We ran DFT (LDA) on a (111)-oriented film of CeAl3 (thickness ≈ 10 Å, Mg substituted for the outermost Ce) and found that its density of states N(E) averaged over approximately E_F ± 0.2 eV is 0.924 states/eV per atom. When the (110) surface of Ti2HgSn (space group Pmmm) (7.3 Å film) is calculated with DFT (PBEsol), the density of states N(E) averaged over approximately E_F ± 0.2 eV is 1.330 states/eV per atom. We ran PBE+D3(BJ) on the (0001) surface of Li3Al2 (space group R-3m) (9.4 Å film) and found that its density of states N(E) averaged over approximately E_F ± 0.2 eV is 0.447 states/eV per atom. We ran DFT (r2SCAN) on Zr4CN3 (space group C2/m) and found that its density of states N(E) averaged over approximately E_F ± 0.2 eV is 0.280 states/eV per atom. When a 2D sheet of alpha-AgF2 (space group Pbca) (4 ML) is calculated with rev-vdW-DF2, the density of states N(E) averaged over approximately E_F ± 0.2 eV is 0.597 states/eV per atom. We ran DFT (PBE) on a (110)-oriented HfTiGe2Si2 surface (space group F222) (film thickness 8.6 Å) and found that its density of states N(E) averaged over approximately E_F ± 0.2 eV is 0.597 states/eV per atom. We ran SCAN on the (100) surface of TiGaSb (space group Fdd2) (6.6 Å film) and found that its density of states N(E) averaged over approximately E_F ± 0.2 eV is 0.719 states/eV per atom. When a 2D sheet of HfSnSe2Te2 (space group Pm) (2 ML) is calculated with DFT (LDA), the density of states N(E) averaged over approximately E_F ± 0.2 eV is 0.216 states/eV per atom. We ran DFT (LDA) on a 2D sheet of HfSeTe (space group Cm) (1-layer-thick film) and found that its density of states N(E) averaged over approximately E_F ± 0.2 eV is 0.203 states/eV per atom. When a (001)-oriented C49 HfSi2 surface (film thickness 7.3 Å) is calculated with PW91, the density of states N(E) averaged over approximately E_F ± 0.2 eV is 0.372 states/eV per atom. We ran DFT (PBEsol) on a (11-20)-oriented CrMo3C2N2 surface (space group P-3m1) (film thickness 4.2 Å) and found that its density of states N(E) averaged over approximately E_F ± 0.2 eV is 0.726 states/eV per atom, its DOS spin polarization near E_F is 4.45 % and its largest local magnetic moment (spin contribution) is 0.424 μB. We ran DFT (PBE) on a 2D sheet of PtTe (space group R-3m) (1-layer-thick film) and found that its density of states N(E) averaged over approximately E_F ± 0.2 eV is 0.596 states/eV per atom. We ran DFT (LDA) on the (10-10) surface of MnPdGe (space group P-62m) (4.0 Å film) and found that its density of states N(E) averaged over approximately E_F ± 0.2 eV is 0.691 states/eV per atom, its DOS spin polarization near E_F is -40.04 % and its largest local magnetic moment (spin contribution) is 3.476 μB. We ran DFT (r2SCAN) on a (001)-oriented TaW2 surface (space group Fmmm) (film thickness 6.8 Å) and found that its density of states N(E) averaged over approximately E_F ± 0.2 eV is 0.808 states/eV per atom. When the (101) surface of RhPb2 (space group I4/mcm) (4.4 Å film) is calculated with DFT (PBEsol), the density of states N(E) averaged over approximately E_F ± 0.2 eV is 0.830 states/eV per atom. When a (101)-oriented Ca3Cu2O4Cl2 surface (space group I4/mmm) (film thickness 11.5 Å) is calculated with DFT (r2SCAN) (remark: doubtful), the density of states N(E) averaged over approximately E_F ± 0.2 eV is 0.177 states/eV per atom. We ran optB88-vdW on IrCoCdSi (space group P4mm) and found that its density of states N(E) averaged over approximately E_F ± 0.2 eV is 0.529 states/eV per atom, its average Fermi velocity is 3.863 10⁵ m/s, its DOS spin polarization near E_F is -3.48 % and its largest local magnetic moment (spin contribution) is 0.103 μB. We ran DFT (r2SCAN) on the (010) surface of WP2 (space group Cmc21) (16.7 Å film) and found that its density of states N(E) averaged over approximately E_F ± 0.2 eV is 0.278 states/eV per atom. When CdSiAs2 (space group R3m) is calculated with DFT (PBE), the density of states N(E) averaged over approximately E_F ± 0.2 eV is 0.297 states/eV per atom and the average Fermi velocity is 3.675 10⁵ m/s. When the (110) surface of B2 AuMg (space group Pm-3m) (18.4 Å film) is calculated with DFT (LDA), the density of states N(E) averaged over approximately E_F ± 0.2 eV is 0.325 states/eV per atom. We ran DFT (PBE) on a (001)-oriented film of Ta2VC3 (parent-cubic {110} orientation, thickness of about 14 Å, with replacement of the outermost tantalum by hafnium) and found that its density of states N(E) averaged over approximately E_F ± 0.2 eV is 0.470 states/eV per atom. When a 2D sheet of NbS2 (space group P-3m1) (4 ML) is calculated with DFT (LDA), the density of states N(E) averaged over approximately E_F ± 0.2 eV is 0.552 states/eV per atom. When the (11-20) surface of NiPt (space group P-6m2) (5.4 Å film) is calculated with vdW-DF-cx, the density of states N(E) averaged over approximately E_F ± 0.2 eV is 1.951 states/eV per atom, the DOS spin polarization near E_F is -66.74 % and the largest local magnetic moment (spin contribution) is 0.877 μB. When a (11-20)-oriented CuAl surface (space group R-3m) (film thickness 6.9 Å) is calculated with DFT (r2SCAN) (remark: doubtful), the density of states N(E) averaged over approximately E_F ± 0.2 eV is 0.326 states/eV per atom.